Within r²SCAN+rVV10, a C atom (bonded to H, 2 C and Zr) of intact adsorbed ZrCp(NMe2)3 on uncovered (111) face of CoSi2 with a terminal silicon–cobalt–silicon trilayer (θ = 0.91 nm⁻²) (remark: partly dissociated, with a bond stretched by over 18%) is found to have a bond length C-H of 1.09 Å, a bond length C-C of 1.45 Å, a bond length C-Zr of 2.47 Å and a height above the adsorbate-free surface's top heavy atom of 4.3 Å. An O atom (bonded to 1 In and 2 Ga at 1.84 to 2.20 Å) in a-In–Ga–Zn–O with cation ratio In:Ga:Zn = 2:3:1 (quenched structure 8, no defects) was studied in DFT-r2SCAN (remark: such values missed their lab check; a learned potential made the glass), where its quadrupole coupling C_Q of ¹⁷O equals 6.11 MHz and its field-gradient asymmetry η equals 0.50. The reaction B-C + CH3OH → B-OCH3 + H-C of one molecule with one B-C bond in amorphous SiBCN with 8% H (modelled as Si28B24N54C8H10) (at one 1.53 Å bond picked for a low transition state, with the attacked B bonded to 2 N and 1 C, and the leaving C to 2 B and 2 Si at angles of 86°, 113° and 129° to the bond, at the transition state) was studied in r²SCAN+rVV10 (remark: the glass is a bond-switching model), where its Bader charge of the attacked B equals 2.24 e, its Bader charge of the leaving C equals -2.49 e, its Bader charge of the molecule's O equals -1.25 e and its Bader charge of the transferred H equals 0.46 e. Within DFT-HSE06, a complex of Sb incorporated on the Ge sublattice and a Ge monovacancy in tetragonal GeO2 (charge -2, spin 1/2, about C1 symmetry, nucleus: Ge with 6 O at 1.87 to 1.94 Å, 3.27 Å from the atom with the most spin) is found to have a quadrupole coupling eQVzz/h of ⁷³Ge of 17.8 MHz, a field-gradient asymmetry η of 0.77, a net spin on the atom (in its Voronoi cell) of -0.001 electrons and a net p spin on the atom (in its PAW sphere) of -0.001 electrons. Within r²SCAN+rVV10, the band of the skeletal bend at CH bonded to two C and Ru (mixed with the bend of CH bonded to two C and Ru; skeletal bend at Ru bonded to four Al and five C; the higher in wavenumber of 2 such; 2 modes per cell) at the reacting site after the step RuCp2 → Ru(C5H5)* + C5H5* on clean Al(111) (cell area 1.1 nm²) (remark: not checked against measurements; the product may have lower forms) is found to have an infrared intensity (per cell, field normal to the surface) of 0.0 km/mol. Within HSE06 on r²SCAN geometries, an O atom (bonded to 2 Ga and 1 Zn at 1.84 to 1.95 Å) (the lower in coupling of 2 such) in amorphous In-Ga-Zn oxide (In:Ga:Zn = 1:3:6) (defect-free, quenched sample 8) (remark: such values missed their lab check; a learned potential made the glass) is found to have a quadrupole coupling C_Q of ¹⁷O of 4.25 MHz. perovskite SrHfO3 with 1 Mg for Hf and 1 W for Hf in 8 formula units (lowest arrangement found, stress-free, space group P-1, pseudocubic axes a ≤ b ≤ c) was studied in r²SCAN+rVV10 (remark: this method missed its lab check), where its soft-mode frequency along a equals 82 cm-1, its soft-mode frequency along b equals 77 cm-1, its soft-mode frequency along c equals 136 cm-1, its soft-mode share of the ionic permittivity along a equals 0.12, its soft-mode share of the ionic permittivity along b equals 0.12 and its soft-mode share of the ionic permittivity along c equals 0.17. Within transition-state theory with Eckart tunneling on ωB97M-V//ωB97X-D3(BJ), the gas-phase protolysis Ru(CH3)Cp(CO)2 + N2H4 → Ru(NH2NH)(CH3)(CO)2 + CpH (remark: this method missed its lab check on rates) is found to have a log10 of the reaction probability per collision (100 °C, high-pressure limit) of -21.2, a log10 of the reaction probability per collision (200 °C, high-pressure limit) of -18.0, a log10 of the reaction probability per collision (300 °C, high-pressure limit) of -15.8 and a log10 of the reaction probability per collision (400 °C, high-pressure limit) of -14.3. Within r²SCAN+rVV10, a free-standing (-111) slab of monoclinic (P21/c) Hf0.5Zr0.5O2 with 6 cation layers (alternating Hf and Zr planes, bare slab, 1 Be replacing Hf plus 1 O vacancy per 44 Å² in-plane cell, dopants in the topmost cation layer) (remark: not checked against measurements; the k-mesh can miss a band edge) is found to have an ionisation energy (face near the dopants) of 7.03 eV, an ionisation energy (far face) of 6.77 eV, an electron affinity (face near the dopants) of 3.14 eV, an electron affinity (far face) of 2.88 eV and a calculated band gap (counting any surface states) of 3.89 eV. an O vacancy near the interface of Al2O3 on 4H-SiC(0001) (0.8 Å into the amorphous Al2O3 from interface 1, the Si face, (0001), of 4H-SiC against Al2O3) was studied in DFT-HSE06 (remark: one site in one model; a metastable level; includes a wider rearrangement of the stack; this method missed its lab check), where its transition level above valence band of 4H-SiC (+1/0) equals 1.04 eV. Within optB88-vdW on rev-vdW-DF2 geometries, an ordered monolayer of the carboxylic acid C5H10O2 (R-COOH → RCOO* + ½ H2, R = butyl) on adsorbate-free RuAl(110) (remark: not checked against measurements; r2SCAN+rVV10's magnetism here may be an artefact; a small difference, which magnifies errors) is found to have a reaction energy per added molecule (on going from 3.19 to 3.99 per nm², negative if favourable) of -1.3 eV and a reaction energy per added molecule (on going from 3.99 to 5.32 per nm², negative if favourable) of -2.0 eV. a Ga vacancy near the interface of Al2O3 on In0.5Ga0.5As(110) (5.0 Å into the In0.5Ga0.5As from interface 1, the upper (110) face of In0.5Ga0.5As against Al2O3, at a site bonded to 4 As) was studied in DFT-HSE06 (remark: one site in one model; the defect moves or rebonds away from this site; not converged with the cell's size; this method missed its lab check), where its effective correlation energy U (charge 0) equals -0.05 eV and its effective correlation energy U (charge -1) equals -0.48 eV. Ni(iPr-amd)2* -> Ni(CH3CH(CH2)NC(CH3)NCH(CH3)CH3)(iPr-amd)* + H* on NiAl(110) (Al/Ni termination) precovered with 3.0 C2H5 per nm² (1.64 nm² cell, iPr-amd: N,N'-diisopropylacetamidinate) was studied in optB88-vdW//rev-vdW-DF2 (remark: the same calculation in rev-vdW-DF2 missed its lab check on clean surfaces' barriers; the surface itself rearranges), where its activation barrier from the adsorbed reactant equals 1.57 eV. The etch step F2(g) → F (on a further Ge) + F (on the site's own Ge), with none of the surface's bonds parted, though Ge-Ge is stretched to 3.0 Å (the first reaction of F2 near the Ge-Ge back bond of (*Ge)2GeF2; once the site has reacted with 1 HF) on Ge(100)(2×1) with two H atoms per dimer (one on each Ge) (1.28 nm² surface cell) was studied in rev-vdW-DF2//r²SCAN+rVV10 (remark: not checked against measurements), where its reaction energy (from the separated reactants to the product) equals -4.63 eV. the reactant adduct in the vapor-phase protolysis step Ga(CH3O)2F + CH3OH → Ga(CH3O)3 + HF (calculated as a singlet) was studied in ωB97M-V//ωB97X-D3(BJ) (remark: not checked against measurements), where its enthalpy at 298 K relative to the separated reactants equals -88.8 kJ/mol. Within HSE06 on r²SCAN geometries, an extra Mn atom in amorphous Al2O3 (charge +3, Fermi level at mid-gap, mean over cells' lowest sites) (remark: not checked against measurements; a learned potential made the glass; the glass settled further in some cells) is found to have a solution energy (against a free Mn atom) of -1.88 eV. An O atom (bonded to 3 In and 1 Zn at 2.06 to 2.20 Å) in non-crystalline In-Zn oxide of metal composition In:Zn = 1:2 (quenched structure 7, no defects) was studied in HSE06 on r²SCAN geometries (remark: such values missed their lab check; a learned potential made the glass), where its quadrupole coupling C_Q of ¹⁷O equals -0.95 MHz. Within binary-encounter-Bethe (BEB) theory on Hartree-Fock orbitals with an ωB97M-V threshold, gaseous SeH(OEt) (name: ethoxohydridoselenium) (remark: this method missed its lab check) is found to have a peak total electron-impact ionization cross section of 11.0 Å². Within DFT-r2SCAN, a free-standing 1.48 nm thick (110) film of OsAl in Pm-3m (7 atomic layers) is found to have a density of states at the Fermi level of 0.756 states/(eV atom). Within DFT-r2SCAN, a Zn atom (neighbours O at 1.86, 1.89 and 1.97 Å; nearest metal In at 3.06 Å; 2.17 Å from the defect) at an O vacancy with one H 3.4 Å away (charge 0; as H on metal; the missing O was bonded to 2 In and 2 Ga; the metals nearest to the vacant site are Ga at 1.9 Å, In at 2.0 Å, Zn at 2.2 Å, Ga at 2.9 Å and Zn at 3.7 Å) in a-In–Ga–Zn–O with cation ratio In:Ga:Zn = 3:2:1 (remark: not checked against measurements; a learned potential made the glass; the isotropic part lacks core polarization; this form is never the stable one in HSE06) is found to have an isotropic ⁶⁷Zn hyperfine coupling of 29.5 MHz, a principal ⁶⁷Zn hyperfine value (smallest in size) of 26.7 MHz, a principal ⁶⁷Zn hyperfine value (middle in size) of 27.9 MHz and a principal ⁶⁷Zn hyperfine value (largest in size) of 33.8 MHz. An In atom (bonded to 6 O; 2.83 Å from the defect) at interstitial H (charge +1; as a hydroxyl; nearest metals Ga at 2.3 Å, Zn at 2.4 Å, Zn at 2.4 Å, Ga at 2.7 Å and Zn at 2.7 Å) in a-In–Ga–Zn–O with cation ratio In:Ga:Zn = 1:3:2 was studied in LAK on r²SCAN geometries (remark: such values missed their lab check, which had only other elements; a learned potential made the glass), where its quadrupole coupling C_Q of ¹¹⁵In equals -262 MHz. Within rev-vdW-DF2//r²SCAN+rVV10, the reaction O-H* + ZnEt2 → O-ZnEt* + C2H6 (first ligand exchange) on monoclinic ZrO2(001) bearing 7.5 bridging OH per nm² (hydroxylated) (1.07 nm² supercell) (remark: r2SCAN+rVV10 missed its lab check on barriers) is found to have an activation barrier (from the adsorbed state) of 0.52 eV, a transition-state energy (relative to the separated reactants) of -0.31 eV, a reverse barrier (from the adsorbed products) of 1.65 eV and an overall barrier (largest rise from any state to a later one, desorption included) of 0.52 eV. The reaction Si-Si + H2 → Si-H + H-Si of one molecule with one Si-Si bond in silicon-rich hydrogenated amorphous silicon nitride (SiN:H) with 13% H (modelled as Si52N56H16) (at one 2.6 Å bond picked for a low transition state, with the attacked Si bonded to 2 N and 2 Si, and the leaving Si to 1 N and 3 Si at angles of 109°, 112° and 126° to the bond, with the molecule beside it, before it reacts) was studied in r²SCAN+rVV10 (remark: the glass is a bond-switching model), where its Bader charge of the attacked Si equals 1.66 e, its Bader charge of the leaving Si equals 0.89 e, its Bader charge of the molecule's attacking H equals -0.03 e and its Bader charge of the transferred H equals 0.02 e. In migration by the vacancy mechanism in NbC in Fm-3m (on Nb's site, paired with a vacancy of Nb) was studied in DFT-r2SCAN (remark: this method missed its lab check; an upper bound), where its activation energy of diffusion at a fixed vacancy concentration equals 4.06 eV.